formula	symmetry	case	method	remark	(-/0) thermodynamic transition level above the valence band edge [eV]	(-/0) thermodynamic transition level below the conduction band edge [eV]
Al2Se3	Cc	nitrogen at the selenium position, 4a (0.36, 0.41, 0.12)	r2SCAN with HSE06 band edges	further charges may be stable	0.65	2.24